First-principles data

| formula | space group | case | method | remark | E_surf [J m⁻²] | experiment |
|---|---|---|---|---|---|---|
| Sc2InN3 | P-3m1 | (10-10) facet, 8.4 Å thick film | PET-OMat-S+D3(BJ) (machine-learned potential) | - | 3.19 | - |
| TiW2 | Fmmm | (100) facet, 6.3 Å thick film | DFT-r2SCAN | doubtful: it includes the strain energy of another functional's geometry | 3.41 | - |
| ordered SrSe0.5S0.5 | P4/mmm | (110) facet, 12.4 Å thick film | PBE+D3(BJ) | doubtful: it includes the strain energy of another functional's geometry | 0.54 | - |
| InScO3 | R3c | (11-20) facet, 10.9 Å thick film | DFT-PBE | - | 1.25 | - |
| bcc W | - | (111) facet, 3.6 Å thick film | DFT-PBEsol | - | 3.87 | W (Im-3m): mean surface energy = 2.9 J/m² (crystal-vapour) |
| TlInS2-III | P63/mmc | (11-20) surface, 3.8 Å film | DFT (LDA) | doubtful: it includes the strain energy of another functional's geometry | 0.38 | - |
| δ-AuSn | - | (10-10) facet, 11.3 Å thick film | DFT-PBEsol | - | 0.72 | - |
| PdNiGeSi | Pmn21 | (010) facet, 17.1 Å thick film | DFT-PBE | - | 1.26 | - |
| CoCu | R-3m | (11-20) surface, 4.9 Å film | PET-OMat-S (machine-learned potential) | - | 2.00 | - |
| AuZr2 | I4/mmm | (001) surface, 5.7 Å film | SevenNet-l3i5 (machine-learned potential) | - | 1.58 | - |
| TiNiGe2 | Pmn21 | (100) facet, 5.8 Å thick film | PET-OMat-S (machine-learned potential) | - | 1.09 | - |
| InGaS3 | R3c | (11-20) surface, 9.5 Å film | SevenNet-l3i5+D3(BJ) (machine-learned potential) | - | 0.51 | - |
| ScInS3 | Cm | (010) surface, 7.6 Å film | PET-OMat-S (machine-learned potential) | - | 0.41 | - |
| MoPt2-type VPt2 | Immm | (001) surface, 8.4 Å film | MEAM (force field) | - | 2.90 | - |
| Ba2AgAuBi2 | P-6m2 | (11-20) facet, 10.0 Å thick film | SevenNet-0 (machine-learned potential) | - | 0.39 | - |
| zinc blende CdS | - | (110) facet, 4.2 Å thick film | DFT-PBE | - | 0.28 | - |
| hexagonal close-packed Y | - | (10-11) facet, 13.6 Å thick film | vdW-DF-C09 | - | 1.32 | - |
| sinoite (Si2N2O) | - | (010) facet, 11.0 Å thick film | DFT (LDA) | doubtful: it includes the strain energy of another functional's geometry | 2.30 | - |
| HfCoNiSi2 | I-4m2 | (100) surface, 3.7 Å film | DFT-PBEsol | - | 2.37 | - |
| Y2Sc3N5 | C2/m | (100) facet, 4.8 Å thick film | PET-MAD-S 1.6 (machine-learned potential) | - | 3.23 | - |
| In4GaSb5 | R3m | (11-20) surface, 7.0 Å film | DFT-r2SCAN | doubtful: it includes the strain energy of another functional's geometry | 0.47 | - |
| rock-salt BaTe | Fm-3m | (110) surface, 14.7 Å film | PET-MAD-S 1.6 (machine-learned potential) | - | 0.58 | - |
| CuSn4 | Ccce | (110) facet, 5.6 Å thick film | PBE+D3 | doubtful: it includes the strain energy of another functional's geometry | 0.58 | - |
| IrO2 | P42/mnm | (110) surface, 12.8 Å film | SevenNet-0 (machine-learned potential) | - | 0.93 | - |
| SnPb2S3 | Immm | (001) facet, 12.4 Å thick film | DFT-PBEsol | - | 0.35 | - |
| NbNi3 | Pmmn | (100) surface, 8.5 Å film | WC | doubtful: it includes the strain energy of another functional's geometry | 2.46 | - |
| GaAl2Sb3 | P3m1 | (11-20) facet, 4.3 Å thick film | DFT-PBE | doubtful: it includes the strain energy of another functional's geometry | 0.45 | - |
| HfThSi2O8 | I-4m2 | (100) surface, 6.9 Å film | r2SCAN+rVV10 | - | 1.08 | - |
| Pb2Sn4Se3Te3 | P2/m | (110) facet, 11.3 Å thick film | DFT-PBEsol | - | 0.41 | - |
| MoN | P63/mmc | (11-20) facet, 7.1 Å thick film | DFT-r2SCAN | - | 2.58 | - |
| 1T-PtTe2 | - | (10-10) facet, 7.0 Å thick film | PET-OMat-S (machine-learned potential) | - | 0.40 | - |
| CuTlSe2 | I-42d | (110) facet, 6.2 Å thick film | DFT (LDA) | doubtful: it includes the strain energy of another functional's geometry | 0.51 | - |